DFT results

Within GGA-PBEsol, rhombohedral Zr$_2$Ta$_3$Ir (space group R-3m) is found to have an elastic modulus C$_{33}$ of 311.9 GPa, an elastic modulus C$_{44}$ of 84.39 GPa, a Drude plasma energy ħω_p averaged over directions of 3.588 eV, an ω$_p$ (basal plane) of 3.359 eV, an unscreened plasma frequency along c of 4.007 eV and a ρ$_{0λ}$ averaged over transport directions of 18.77 10⁻¹⁶ Ω m². trigonal Pt$_2$S$_2$SeTe (space group P3m1) was studied in rVV10, where its elastic modulus C$_{33}$ equals 35.32 GPa, its elastic modulus C$_{44}$ equals 22.93 GPa and its Voigt-Reuss-Hill Poisson ratio ν$_{VRH}$ equals 0.265. Within GGA-PBEsol, tetragonal Ba$_2$TiS$_2$Te$_2$ (space group I4/mmm) is found to have an elastic modulus C$_{33}$ of 82.91 GPa, an elastic modulus C$_{44}$ of 9.44 GPa, a Voigt-Reuss-Hill Poisson ratio ν$_{VRH}$ of 0.312, a longitudinal wave velocity of the polycrystalline aggregate of 3.805 km s⁻¹, an aggregate shear-wave velocity V$_S$ of 1.987 km s⁻¹ and a θ$_D$ from the mean sound velocity of 217.6 K. Within GGA-PBEsol, Rb2NaLuF6 (space group I4/m) is found to have an elastic modulus C$_{33}$ of 69.25 GPa, an elastic modulus C$_{44}$ of 13.24 GPa, a Voigt-Reuss-Hill Poisson ratio ν$_{VRH}$ of 0.302, a longitudinal wave velocity of the polycrystalline aggregate of 3.584 km s⁻¹, an aggregate shear-wave velocity V$_S$ of 1.909 km s⁻¹ and a θ$_D$ from the mean sound velocity of 247.5 K. Within GGA-PBEsol, ZrPd3Si2 (space group P6/mmm) is found to have an elastic modulus C$_{33}$ of 310.3 GPa, an elastic modulus C$_{44}$ of 59.91 GPa, a Voigt-Reuss-Hill Poisson ratio ν$_{VRH}$ of 0.370, a longitudinal wave velocity of the polycrystalline aggregate of 5.450 km s⁻¹, an aggregate shear-wave velocity V$_S$ of 2.478 km s⁻¹ and a θ$_D$ from the mean sound velocity of 332.5 K. tetragonal LaAsO$_4$ (space group I4$_1$/a) was studied in GGA-PBEsol, where its elastic modulus C$_{33}$ equals 188.4 GPa, its elastic modulus C$_{44}$ equals 54.71 GPa, its Voigt-Reuss-Hill Poisson ratio ν$_{VRH}$ equals 0.333, its longitudinal wave velocity of the polycrystalline aggregate equals 5.946 km s⁻¹, its aggregate shear-wave velocity V$_S$ equals 2.978 km s⁻¹ and its θ$_D$ from the mean sound velocity equals 421.1 K. Co2Al3 (space group P-3m1) was studied in GGA-PBEsol, where its elastic modulus C$_{33}$ equals 312.1 GPa, its elastic modulus C$_{44}$ equals 81.84 GPa, its Voigt-Reuss-Hill Poisson ratio ν$_{VRH}$ equals 0.262, its longitudinal wave velocity of the polycrystalline aggregate equals 7.282 km s⁻¹, its aggregate shear-wave velocity V$_S$ equals 4.134 km s⁻¹ and its θ$_D$ from the mean sound velocity equals 577.4 K. Within GGA-PBEsol, tetragonal W$_4$VRu (space group P4/mmm) is found to have an elastic modulus C$_{33}$ of 430.4 GPa, an elastic modulus C$_{44}$ of 107.6 GPa, a Drude plasma energy ħω_p averaged over directions of 4.070 eV, an ω$_p$ (basal plane) of 4.371 eV, an unscreened plasma frequency along c of 3.388 eV and a ρ$_{0λ}$ averaged over transport directions of 10.38 10⁻¹⁶ Ω m². tetragonal AuCu$_2$SiS$_4$ (space group I-42m) was studied in GGA-PBEsol, where its elastic modulus C$_{33}$ equals 110.6 GPa, its elastic modulus C$_{44}$ equals 35.95 GPa, its Voigt-Reuss-Hill Poisson ratio ν$_{VRH}$ equals 0.365, its longitudinal wave velocity of the polycrystalline aggregate equals 4.853 km s⁻¹, its aggregate shear-wave velocity V$_S$ equals 2.234 km s⁻¹ and its θ$_D$ from the mean sound velocity equals 285.5 K. tetragonal BaAg$_2$GaGe (space group I4mm) was studied in r²SCAN, where its elastic modulus C$_{33}$ equals 89.36 GPa, its elastic modulus C$_{44}$ equals 34.55 GPa, its Voigt-Reuss-Hill Poisson ratio ν$_{VRH}$ equals 0.294, its longitudinal wave velocity of the polycrystalline aggregate equals 3.724 km s⁻¹, its aggregate shear-wave velocity V$_S$ equals 2.010 km s⁻¹ and its θ$_D$ from the mean sound velocity equals 234.3 K. tetragonal Al$_3$TiRh$_4$ (space group P4/mmm) was studied in GGA-PBEsol, where its elastic modulus C$_{33}$ equals 274.7 GPa, its elastic modulus C$_{44}$ equals 109.5 GPa, its Voigt-Reuss-Hill Poisson ratio ν$_{VRH}$ equals 0.350, its longitudinal wave velocity of the polycrystalline aggregate equals 6.084 km s⁻¹, its aggregate shear-wave velocity V$_S$ equals 2.919 km s⁻¹ and its θ$_D$ from the mean sound velocity equals 410.5 K. Within rVV10, rhombohedral Ir$_4$Se$_3$SF$_4$ (space group R3m) is found to have an elastic modulus C$_{33}$ of 52.94 GPa, an elastic modulus C$_{44}$ of 8.70 GPa, a Γ-point frequency of the computational cell's topmost phonon branch of 396.1 cm^-1, a ΔH$_{mix}$ relative to IrSF (R3m) and IrSeF (R3m) of 0.194 meV atom⁻¹ and a Voigt-Reuss-Hill Poisson ratio ν$_{VRH}$ of 0.323. Within GGA-PBEsol, rhombohedral CsAlC$_2$S$_6$ (space group R-3) is found to have an elastic modulus C$_{33}$ of 40.35 GPa, an elastic modulus C$_{44}$ of 5.76 GPa, a Γ-point frequency of the computational cell's topmost phonon branch of 903.8 cm^-1, a Voigt-Reuss-Hill Poisson ratio ν$_{VRH}$ of 0.301, a longitudinal wave velocity of the polycrystalline aggregate of 4.190 km s⁻¹ and an aggregate shear-wave velocity V$_S$ of 2.234 km s⁻¹. rhombohedral Al$_4$PAsSb$_2$ (space group R3m) was studied in CAM-B3LYP+SOC, where its elastic modulus C$_{33}$ equals 148.3 GPa, its elastic modulus C$_{44}$ equals 38.95 GPa, its Voigt-Reuss-Hill Poisson ratio ν$_{VRH}$ equals 0.237, its hardness (Vickers, empirical estimate) equals 6.638 GPa, its longitudinal wave velocity of the polycrystalline aggregate equals 5.834 km s⁻¹ and its aggregate shear-wave velocity V$_S$ equals 3.423 km s⁻¹. Within GGA-PBEsol, tetragonal KNaMg$_2$As$_2$ (space group P4mm) is found to have an elastic modulus C$_{33}$ of 43.35 GPa, an elastic modulus C$_{44}$ of 9.93 GPa, a Voigt-Reuss-Hill Poisson ratio ν$_{VRH}$ of 0.274, a longitudinal wave velocity of the polycrystalline aggregate of 4.254 km s⁻¹, an aggregate shear-wave velocity V$_S$ of 2.374 km s⁻¹ and a θ$_D$ from the mean sound velocity of 270.1 K. hexagonal KGaSi (space group P-6m2) was studied in GGA-PBEsol, where its elastic modulus C$_{33}$ equals 46.99 GPa, its elastic modulus C$_{44}$ equals 12.74 GPa, its Voigt-Reuss-Hill Poisson ratio ν$_{VRH}$ equals 0.210, its longitudinal wave velocity of the polycrystalline aggregate equals 4.932 km s⁻¹, its aggregate shear-wave velocity V$_S$ equals 2.988 km s⁻¹ and its θ$_D$ from the mean sound velocity equals 329.4 K.